At the r2SCAN level, BaSi6N8O (Imm2) (under 9 GPa pressure) shows a longest distance from Ba to its first shell of neighbours of 2.778 Å and a change in volume of -4.598 %.
At the r2SCAN level, BaTaNbO6 (Cm) (+0.75% uniaxial strain along [001]) shows a longest distance from Ba to its first shell of neighbours of 2.711 Å and a mean transverse strain of -0.120 %.